r2SCAN gives the orthorhombic ReMoS2Te2(110) surface in Imm2 (film thickness 15.0 Å) a work function of 4.68 eV. r2SCAN+rVV10 predicts that a two-dimensional (2D) nanosheet of monoclinic InSiS3 in C2/m (2-layer stack) has a hole mass (harmonic mean over directions) of 0.868 m_e. MACE-MPA-0 (machine-learned potential) gives the orthorhombic Ti3Se(010) surface in Cmcm (film thickness 14.1 Å) a surface energy of 1.54 J/m². PBEsol predicts that a neutral Ir vacancy defect in rhombohedral Cu2NiIrSc4 in R-3m (32-atom supercell, referenced to the pure elements) has a formation energy of 2.77 eV. optPBE-vdW predicts that the (11-20) surface of Cd3Zn2S2Se3 in R3m (8.2 Å film) has an ionization potential of 5.98 eV. PET-MAD-S 1.6 (machine-learned potential) predicts that tetragonal Al5AgTi4 in P4/mmm has an elastic constant C44 of 78.30 GPa, a Poisson's ratio (Hill average) of 0.272, a longitudinal speed of sound in a polycrystal of 6.409 km/s, a transverse speed of sound in a polycrystal of 3.586 km/s and an elastic Debye temperature of 470.5 K. OFR2 gives trigonal Al2Pd4Mg3 in P-3m1 (remark: doubtful: it includes the strain energy of another functional's geometry) a formation energy of -0.69 eV per atom. r2SCAN predicts that trigonal Al3NiCoIrZr3 in P3 has a lattice constant a of 6.992 Å and a lattice constant c of 3.448 Å. HSE06 gives C incorporated on the B sublattice in hexagonal CaBSi in P-6m2 (12.5% C doping) a density of states within about 0.4 eV of the Fermi level of 0.271 states/eV per atom. MACE-MPA-0 (machine-learned potential) gives tetragonal BiSnCu2Au2 in I4mm a formation energy of -0.04 eV per atom. MACE-MPA-0 (machine-learned potential) predicts that Nb incorporated on the Zr sublattice in tetragonal RhZr4Ge in I422 (sublattice concentration 1/16) has a substitution energy of 0.52 eV. rVV10 gives rhombohedral Sn2NbS6 in R-3 a density of states within about 0.4 eV of the Fermi level of 0.322 states/eV per atom. r2SCAN+rVV10 predicts that the tetragonal Ni2SrGe2(101) surface in I4/mmm (film thickness 15.3 Å) has a surface energy of 1.26 J/m². HSE06 predicts that rhombohedral ZnHgS2 in R3m has a theoretical widest gap near the Fermi level of 1.413 eV and a theoretical gap between filled and empty levels of 1.413 eV. r2SCAN predicts that neutral interstitial N in trigonal CrW3CN3 in P3m1 (simulation box of 32 atoms) has a largest shift of a host atom of 0.682 Å. optPBE-vdW predicts that As incorporated on the Se sublattice (site 5 of 6) in triclinic Sn2SSe3 in P1 (sublattice concentration 1/12) has a theoretical gap between filled and empty levels of 0.000 eV. r2SCAN+rVV10 predicts that the orthorhombic In4NiSr(110) surface in Cmcm (film thickness 4.3 Å) has a surface energy of 0.99 J/m². r2SCAN gives Ca incorporated on the La sublattice in rhombohedral Al6CuLa2Si4 in R-3m (sublattice concentration 1/8) a lattice constant a of 4.162 Å, a lattice constant c of 52.67 Å, a mean distance from the doped site to its 6 nearest neighbours of 3.062 Å and a change in volume per atom of -0.297 %. r2SCAN gives a neutral O vacancy defect (site 3 of 4) in orthorhombic Ti2PbCaO6 in Amm2 (simulation box of 30 atoms) a theoretical widest gap near the Fermi level of 1.779 eV and a theoretical gap between filled and empty levels of 0.776 eV. GAM predicts that a neutral Ni-on-Sn antisite in Y6NiSn2 in P-62m (27-atom cell) has a density of states within about 0.4 eV of the Fermi level of 1.271 states/eV per atom and a largest spin moment on one atom of 0.000 μB. HISS gives monoclinic potassium manganese trichloride in P21/m (remark: not the ground state) a mean electron effective mass of 0.47 electron masses. MACE-MPA-0+D3(BJ) (machine-learned potential) predicts that monoclinic BiLa3O3 in C2/m has a formation energy of -2.97 eV per atom. PBEsol gives tetragonal AlPbPt6 in P4/mmm a reflectance at 589 nm of 62.54 %, a refractive index at 589 nm of 4.606, an extinction coefficient at 589 nm of 4.214, a refractive index at 193 nm of 1.800 and an extinction coefficient at 193 nm of 1.940. r2SCAN+SOC gives neutral interstitial C in orthorhombic AlZr3C in Cmcm (30-atom supercell, referenced to the pure elements) (remark: doubtful: it includes the strain energy of another functional's geometry) a formation energy of -0.34 eV.